Calculated properties

Calculations on the recoil ejection of O from the surface of OH-bearing amorphous HfO2 with 6.7 OH per nm² (single trajectory, O bonded to 3 Hf atoms of the slab and 3.17 Å lower than the highest atom, given 12.65 eV of kinetic energy along the outward normal, 1.19 nm² supercell, T = 0 K) with r2SCAN molecular dynamics (remark: a learned potential made the glass) yield a ΔPE at 4.44 fs of 1.35 eV, a ΔPE at 9.31 fs of 4.09 eV, a ΔPE at 14.03 fs of 6.21 eV, a ΔPE at 20.72 fs of 7.68 eV, a ΔPE at 28.37 fs of 8.57 eV and a ΔPE at 35.28 fs of 8.88 eV. With r2SCAN meta-GGA, we obtain for an O atom (bonded to 2 In and 1 Ga; 3.18 Å from the defect) at an O vacancy with one H 3.7 Å away (charge -1; as H on metal; the missing O was bonded to 1 In, 1 Ga and 1 Zn; the metals nearest to the vacant site are In at 2.2 Å, In at 2.6 Å, Ga at 3.3 Å, Zn at 3.6 Å and Ga at 3.8 Å) in a-In–Ga–Zn–O with cation ratio In:Ga:Zn = 2:1:1 (remark: not checked against measurements; a learned potential made the glass; it may ionize in a larger cell; metals trap two of the electrons, and in HSE06 such forms are almost never as stable as charge +1; includes a lasting rearrangement of the glass; without the cell's charged background, about 0.2 eV higher per unit of positive charge; with the core hole its sign may differ) an initial-state chemical shift of the O 1s binding energy from its mean in the defect-free film of -0.34 eV and an initial-state contribution to the O 1s binding energy shift, referenced to the same atom with no defect present of -0.10 eV. With r2SCAN meta-GGA, we obtain for off-center O on Si's site in PtSi in Pnma (remark: not checked against measurements; a lower pair with a displaced host atom isn't counted; the crystal distorts easily, so it may depend on the cell; may depend on the cell's size; only metastable, as the same atoms are lower as a pair) a relative formation energy of O (most stable site = 0) under extreme Pt-rich conditions, at which a native defect forms at no energy cost of 1.74 eV, a relative formation energy of O (most stable site = 0) under extreme Si-rich conditions, at which a native defect forms at no energy cost of 2.85 eV and a formation energy relative to the most stable O site, at the midpoint of the chemical potential range of 2.29 eV. Calculations on the etch step F2(g) → F (on a further Ge) + F (on the site's neighbour Si and a further Ge), with the surface's Si-Ge parted (the first reaction of F2 near the Si-Si back bond of (*Si)2SiF2; once the site has reacted with 1 F2) on (100) surface of Si0.5Ge0.5 in the 2×1 reconstruction with one F at each end of every dimer (near the site: one Si that starts bonded to Si at 2.33, Ge at 2.39, Ge at 2.39 and Ge at 2.40 Å, 1.22 nm² cell) with r2SCAN+rVV10 (remark: one random arrangement of the alloy) yield an outward dipole moment of the cell at the TS relative to the unreacted surface of 0.00 e Å, a Hirshfeld partial charge on the reacting silicon in the transition state of -0.01 e and a dipole change Δμ per cell along the outward surface normal (adsorbed-product state minus starting surface) of 0.04 e Å.